First-principles data

Pt2Cu4Al9 (P-3m1) / PBEsol / E_f -0.46 eV atom⁻¹
SnIn2I6 (R3) / r²SCAN+D3(BJ) / E_f -0.78 eV atom⁻¹
α-V2O5 (Pmmn), +2.25% shear strain between [010] and [001] / PBEsol / E_strained − E_unstrained 0.644 meV per atom / τ 0.724 GPa
SnAuAgO2 (C2/c) / WC (remark: doubtful) / hole conductivity effective mass (directional harmonic mean) 0.458 m0